{"compound": "Sr3Au3Zn8", "space_group": "Immm", "method": "DFT-r2SCAN", "V/N [Å3/atom]": 20.5}
{"compound": "orthorhombic AlCuLaSrO5", "space_group": "#57", "method": "DFT-r2SCAN", "V/N [Å3/atom]": 13.2}
{"compound": "hexagonal InPdSc", "space_group": "#189", "method": "DFT-r2SCAN", "V/N [Å3/atom]": 19.4}
{"compound": "rhombohedral Sc8C3S4F", "space_group": "#166", "method": "DFT-r2SCAN", "V/N [Å3/atom]": 15.2}
{"compound": "trigonal UNaRbCl6", "space_group": "#163", "method": "r²SCAN+U", "V/N [Å3/atom]": 34.5}
{"compound": "tetragonal La3CaSi8", "space_group": "#115", "method": "DFT-r2SCAN", "V/N [Å3/atom]": 21.6}
{"compound": "rhombohedral Cr3NiAg2Se8", "space_group": "#166", "method": "DFT-r2SCAN", "V/N [Å3/atom]": 21.3}
{"compound": "hexagonal Y2CSb", "space_group": "#194", "method": "DFT-r2SCAN", "V/N [Å3/atom]": 22.1}
{"compound": "orthorhombic AuPt2Mg8", "space_group": "#71", "method": "DFT-r2SCAN", "V/N [Å3/atom]": 18.5}
{"compound": "hexagonal CoHf2As2", "space_group": "#194", "method": "DFT-r2SCAN", "V/N [Å3/atom]": 16.9}
{"compound": "tetragonal Sn3Pt4ZrSr2", "space_group": "#115", "method": "DFT-r2SCAN", "V/N [Å3/atom]": 23.2}
{"compound": "orthorhombic NiWSi", "space_group": "#62", "method": "DFT-r2SCAN", "V/N [Å3/atom]": 12.5}